With TASK, we obtain for an O vacancy with added Cl near the Al<sub>2</sub>O<sub>3</sub>/As-terminated In<sub>0.5</sub>Ga<sub>0.5</sub>As(001) interface (in amorphous Al<sub>2</sub>O<sub>3</sub>, 1.0 Å from interface 1, where the upper (001) face of In<sub>0.5</sub>Ga<sub>0.5</sub>As, terminated by As, meets Al<sub>2</sub>O<sub>3</sub>) (remark: one site in one model; shallow levels aren't counted; the defect moves or rebonds away from this site; includes a wider rearrangement of the stack) a thermodynamically stable charge state for E<sub>F</sub> at the In<sub>0.5</sub>Ga<sub>0.5</sub>As valence band maximum of 1 e and a q(E<sub>F</sub> = E<sub>CBM</sub>), In<sub>0.5</sub>Ga<sub>0.5</sub>As of -1 e.